{"compound": "TmNiGa2(021)", "space_group": "Cmcm, #63", "system": "Tm termination above Ga", "method": "r²SCAN", "outward displacement of the outermost Tm atoms relative to the slab centre [Å]": -0.13}
{"compound": "TlLaGeSe4", "space_group": "Pbca, #61", "system": "H_i center, at the allowed chemical potentials that minimize its formation energy", "method": "r²SCAN+rVV10 with HSE06 band edges", "formation energy at the VBM for charge state +1 [eV]": 0.38, "formation energy at the VBM for charge state -1 [eV]": 2.93}
{"compound": "Mg2Al2Te2Se3", "space_group": "P-3m1, #164", "method": "HSE", "theoretical 1L band gap [eV]": 2.81}
{"compound": "CaZrGeO5", "space_group": "P-1, #2", "system": "Al_Ge center", "method": "r²SCAN with HSE06 band edges", "number of unpaired spins in charge state +2": 1, "number of unpaired spins in charge state +1": 0.00, "number of unpaired spins in charge state 0": 1, "number of unpaired spins in charge state -1": 0.00}